{"formula": "C4H10N4O2", "sg": "P-1", "case": "at 2 GPa", "xc": "rVV10", "remark": "doubtful: the cell may not be fully relaxed", "hole mass (harmonic mean over directions) [m_e]": 7.770}
{"formula": "hexagonal KHF₂", "sg": "P6₃/mmc, no. 194", "case": "same cell size and shape as TlHF₂", "xc": "DFT-PBEsol", "remark": "doubtful", "hole mass (harmonic mean over directions) [m_e]": 6.112}
{"formula": "tetragonal CaTiO₃ perovskite", "xc": "DFT-PBEsol", "remark": "doubtful", "hole mass (harmonic mean over directions) [m_e]": 1.963}
{"formula": "Mg6Te5Se", "sg": "C2/m", "case": "-3.6% uniaxial strain along [010]", "xc": "WC", "remark": "doubtful: the gap is so narrow that the bands may be inverted", "hole mass (harmonic mean over directions) [m_e]": 0.293}
{"formula": "rhombohedral Sn₃TeSe₅", "sg": "R3, no. 146", "xc": "r2SCAN+D3(BJ)", "hole mass (harmonic mean over directions) [m_e]": 0.711}
{"formula": "cubic In₄SnSe₄", "sg": "Pa3̄, no. 205", "xc": "BEEF-vdW", "hole mass (harmonic mean over directions) [m_e]": 0.309}
{"formula": "tetragonal Sr₄SSe₃", "sg": "P4/mmm, no. 123", "xc": "DFT-PBEsol", "hole mass (harmonic mean over directions) [m_e]": 0.422}
{"formula": "ScGa3Al3N7", "sg": "Cm", "case": "-4.5% uniaxial strain along [010]", "xc": "DFT-PBEsol", "hole mass (harmonic mean over directions) [m_e]": 0.907, "energy relative to the unstrained cell [meV/atom]": 21.46, "uniaxial stress, positive in tension [GPa]": -13.69}
{"formula": "monoclinic LiBiO₂", "sg": "P2₁/m, no. 11", "xc": "HSE06+D3(BJ)", "remark": "doubtful", "hole mass (harmonic mean over directions) [m_e]": 6.759}
{"formula": "trigonal Li₂CdSTe", "sg": "P3m1, no. 156", "xc": "DFT-r2SCAN", "hole mass (harmonic mean over directions) [m_e]": 0.380}
{"formula": "C5H6N2O5", "sg": "P-1", "case": "at 2 GPa", "xc": "DFT (LDA)", "hole mass (harmonic mean over directions) [m_e]": 1.961}
{"formula": "orthorhombic LiGeN", "sg": "Pnma, no. 62", "xc": "DFT-PBEsol", "hole mass (harmonic mean over directions) [m_e]": 1.187}
{"formula": "In4GaYN6", "sg": "P3", "xc": "DFT-PBEsol", "hole mass (harmonic mean over directions) [m_e]": 2.144}
{"formula": "orthorhombic YTiNO₂", "sg": "I2₁2₁2₁, no. 24", "xc": "AM05", "hole mass (harmonic mean over directions) [m_e]": 0.836}
{"formula": "tetragonal BeMnS₂", "sg": "I4̄2d, no. 122", "case": "1.5 GPa", "xc": "DFT-r2SCAN", "hole mass (harmonic mean over directions) [m_e]": 1.826, "largest spin moment on one atom [μB]": 4.257, "median energy of the optical transitions [eV]": 6.839}
{"formula": "trigonal Cd₂Mn₂SeTe₃", "sg": "P3m1, no. 156", "xc": "DFT-r2SCAN", "hole mass (harmonic mean over directions) [m_e]": 0.289, "largest spin moment on one atom [μB]": 4.483}
{"formula": "MoF6", "sg": "Im-3m", "case": "at 6 GPa", "xc": "vdW-DF", "remark": "doubtful", "hole mass (harmonic mean over directions) [m_e]": 4.870}
{"formula": "rhombohedral As₂O₃", "sg": "R3m, no. 160", "case": "-3% [11̄00] uniaxial strain, lateral dimensions fixed", "xc": "rVV10", "remark": "doubtful: it relaxed to a cell whose proportions differ from the given one's by over 8%", "hole mass (harmonic mean over directions) [m_e]": 0.943, "energy relative to the unstrained cell [meV/atom]": 7.349, "uniaxial stress, positive in tension [GPa]": -4.434}
{"formula": "hexagonal diamond Si", "sg": "P6₃/mmc, no. 194", "case": "+1.5% shear deformation between [112̄0] and [0001]", "xc": "DFT-r2SCAN", "hole mass (harmonic mean over directions) [m_e]": 0.261, "energy relative to the unstrained cell [meV/atom]": 0.758, "shear stress [GPa]": 0.804, "expt.": "unstrained Si (phase not stated): hole mass = 0.16 m_e (smallest effective mass)"}
{"formula": "tetragonal Pb₂SSe", "sg": "P4mm, no. 99", "xc": "rev-vdW-DF2", "remark": "doubtful: the gap is so narrow that the bands may be inverted", "hole mass (harmonic mean over directions) [m_e]": 0.137}
{"formula": "rhombohedral SrAl₂SnO₆", "sg": "R32, no. 155", "xc": "optB88-vdW", "remark": "doubtful", "hole mass (harmonic mean over directions) [m_e]": 2.122}
{"formula": "orthorhombic Cu₂ScInS₄", "sg": "P222₁, no. 17", "xc": "DFT-PBEsol", "remark": "doubtful", "hole mass (harmonic mean over directions) [m_e]": 1.521}
{"formula": "rhombohedral Na₂ScInCl₆", "sg": "R3, no. 146", "xc": "DFT-PBEsol", "remark": "doubtful", "hole mass (harmonic mean over directions) [m_e]": 7.236}
{"formula": "orthorhombic Mg₂CdS₂Te", "sg": "Cmc2₁, no. 36", "xc": "GLLB-SC", "remark": "doubtful", "hole mass (harmonic mean over directions) [m_e]": 2.233}